DFT results

PtAl (P4/mmm) | PBE | formation energy: -0.92 eV per atom; vs experiment: PtAl (P213): formation enthalpy -47.95 kcal/mol (298 K)
In$_{2}$Ga$_{3}$AlAs$_{6}$ (Cm) | vdW-DF (remark: doubtful: it includes the strain energy of another functional's geometry) | formation energy: -0.28 eV per atom